Task: estimate the HSE06 result for near-interface oxygen vacancy in a-SiO2/a-InGaZnO4 (d = 6.4 Å from interface 1 into a-InGaZnO4, first shell 1 Ga / 1 In / 1 Zn) (remark: one site in one model; this method missed its lab check).
Answer: A_iso(69Ga) of the atom with the highest spin population, q = +1 1490.4 MHz

Q: What does HSE06-D3(BJ)//r2SCAN+rVV10 give for the reaction O-H* + Hf(OiPr)4 → O-Hf(OiPr)3* + iPrOH (Hf(OiPr)4 = tetraisopropoxohafnium) on native copper oxide modeled as Cu2O(100) with 5.6 bridging OH nm⁻² (surface cell area 1.43 nm²) (remark: not checked against measurements)?
A: The ΔE, separated reactants → adsorbed products is -2.02 eV, the ΔE_rxn (separated reactants → separated products) is -1.34 eV and the ΔE_des (gaseous product) is 0.67 eV.